Computed values

Compound  Case  Theory  A(¹³C) principal value (smallest in magnitude) [MHz]  ¹³C hyperfine principal value A_2 (intermediate in magnitude) [MHz]  Largest-magnitude principal value of the ¹³C hyperfine tensor [MHz]  Core-polarization contribution to the ¹³C isotropic hyperfine coupling constant [MHz]
4H-carborundum  C(Si)–C(Si) center, 4H polytype, charge +1, spin 1/2, on the quasi-cubic site of Si and the quasi-cubic site of Si, about C1 symmetry, nucleus: C with 1 C at 1.56 Å and 2 Si at 1.90 to 1.91 Å, with the most spin  HSE  33.0  34.6  221  -72.9